Calculated properties

| Crystal | Case | Theory | Remark | NQCC C_Q for ¹⁷O [MHz] |
|---|---|---|---|---|
| underdense amorphous InGaZnO4 of density 5.53 g/cm³ | O atom (bonded to 1 In, 1 Ga and 2 Zn; 2.61 Å from the defect) at an O vacancy holding one H (charge -1; as H on metal; the missing O was bonded to 2 In and 1 Ga; nearest metals In at 1.9 Å, Ga at 1.9 Å, In at 2.1 Å, Zn at 3.9 Å and Zn at 3.9 Å) | LAK on r2SCAN geometries | such values missed their lab check; a learned potential made the glass; metals trap two of the electrons, and in HSE06 such forms are almost never as stable as charge +1 | 2.17 |